Computed values

In2BiSe in Imma / PET-OMat-S (machine-learned potential) / compression modulus 45 GPa
LaIrSiP in P4/nmm / DFT-HSE06 / compression modulus 116 GPa
In5Ga2As7 in R3m / SG4 / compression modulus 59 GPa
Mn2FeNi2CoAl2 in P-4m2 / PET-OMat-S (machine-learned potential) / compression modulus 177 GPa
K5AuO2Se in P4/mmm / DFT-PBEsol / compression modulus 27 GPa
YRu in R-3m / PET-OMAD-S (machine-learned potential) / compression modulus 107 GPa
YPtMn in Pmma / PET-OMat-S (machine-learned potential) (remark: not the ground state; doubtful: it relaxed to a cell whose proportions differ from the given one's by over 8%) / compression modulus 67 GPa
PoBiBr in P3m1 / r2SCAN+D3(BJ) / compression modulus 24 GPa
RbV2S2O in P4/mmm / DFT-PBEsol / compression modulus 65 GPa
Zn5SeTe4 in I-4m2 / MACE-MPA-0 (machine-learned potential) / compression modulus 47 GPa
In6As5Sb in P3m1 / DFT-PBEsol / compression modulus 53 GPa
MoO2 (molybdenum dioxide) in R3m / r2SCAN+D3(BJ) / compression modulus 111 GPa
Sc3PtGa5 in P-62m / MACE-MPA-0 (machine-learned potential) / compression modulus 96 GPa
RbInHf2O6 in P4/mmm / DFT-PBEsol / compression modulus 146 GPa
Co2PtAl4 in Imm2 / MACE-MPA-0 (machine-learned potential) / compression modulus 125 GPa
MgLaPtIn3 in Pmma / MACE-MPA-0 (machine-learned potential) / compression modulus 67 GPa
Ni4CoSn in C2/m / SevenNet-0 (machine-learned potential) / compression modulus 186 GPa
MgSn3N4 in Pm-3m / PET-OMat-S (machine-learned potential) / compression modulus 133 GPa
HfNi3 in Pmmn / DFT-PBEsol / compression modulus 198 GPa
EuAg in Pnma / DFT-PBEsol / compression modulus 41 GPa
ScBr2I in C2/m / MACE-MPA-0+D3(BJ) (machine-learned potential) / compression modulus 12 GPa
Mo2RuCo3 in R-3m / PET-OMat-S (machine-learned potential) / compression modulus 233 GPa
Hf2V3Rh in R-3m / SevenNet-0 (machine-learned potential) / compression modulus 167 GPa
LiYbSi in P-6m2 / MACE-MPA-0 (machine-learned potential) / compression modulus 33 GPa
CoCuAl in Imma / EAM (force field) / compression modulus 120 GPa
Sc4Se in Cmce / SevenNet-0 (machine-learned potential) / compression modulus 64 GPa
TaNb2Mo3 in P2/m / PET-MAD-S 1.6 (machine-learned potential) / compression modulus 152 GPa
Rh5Ni2 in I4/mmm / PET-OMat-S (machine-learned potential) / compression modulus 224 GPa
TaFe2B4 in Immm / PET-OMat-S (machine-learned potential) / compression modulus 262 GPa
CdHg4Te5 in I-4 / Stillinger-Weber (force field) / compression modulus 42 GPa
Cr5Rh in P4/mmm / DFT-PBEsol (remark: doubtful) / compression modulus 219 GPa
K2BaCd2Se4 in C2/m / DFT-PBEsol / compression modulus 17 GPa